- W atom occupying an Ru site in amorphous Ru50Ti50, averaged over sites: PBEsol on r²SCAN geometries (remark: not checked against measurements; a learned potential made the glass; sites were chosen for an easy hop of the host's atom) solute–vacancy binding energy for an adjacent Ru vacancy (positive = attraction) -0.13 eV, activation barrier for a jump into an adjacent vacant Ru site 0.62 eV